Computed values

| Formula | Case | Functional | Remark | Result |
|---|---|---|---|---|
| amorphous Ta2O5 with 4.7 OH/nm² | reaction O-[C5H13O2Si]* + MoO2Cl2 → O-MoOCl2(O[C5H13O2Si])* at a full inhibitor layer of trimethoxy(propyl)silane (bound by Si(nPr)(OMe)3 + H* → SiC5H13O2* + CH4O; 1.6 per nm²), supercell area of 1.27 nm² | r²SCAN+rVV10 | one patch of a glass that a learned potential made; the slab has a lower form | shorter reacting Si–O bond distance at the saddle point 1.73 Å; longer forming-or-breaking Si-O distance at the TS 2.07 Å; TS bond length of the reacting Mo–O pair 1.98 Å |
| amorphous SiO2 with 4.1 OH/nm² | reaction O-[C4H12NSi]* + Hf(NO3)4 → O-Hf(NO3)3* + [C4H12NSi]NO3 at a full inhibitor layer of bis(dimethylamino)dimethylsilane (bound by SiMe2(NMe2)2 + H* → SiC4H12N* + C2H7N; 2.1 per nm²), supercell area of 1.45 nm² | r²SCAN+rVV10 | one patch of a glass that a learned potential made; the slab has a lower form | shorter reacting Si–O bond distance at the saddle point 2.09 Å; longer forming-or-breaking Si-O distance at the TS 2.12 Å; shortest of the 3 reacting Hf–O distances at the transition state 2.26 Å; rTS(Hf–O), longest of 3 reacting contacts 2.30 Å |
| amorphous Si2N2O with 1.7 NH2, 3.4 OH and 3.4 NH per nm² | reaction O-[C3H9Si]* + MoO2Cl2 → O-MoOCl2(O[C3H9Si])* at a full inhibitor layer of (dimethylamino)trimethylsilane (bound by SiMe3(NMe2) + H* → SiC3H9* + C2H7N; 2.5 per nm²), 1.18 nm² cell | r²SCAN+rVV10 | one patch of a glass that a learned potential made; the slab has a lower form | shorter reacting Si–O bond distance at the saddle point 1.87 Å; longer forming-or-breaking Si-O distance at the TS 2.12 Å; TS bond length of the reacting Mo–O pair 2.12 Å |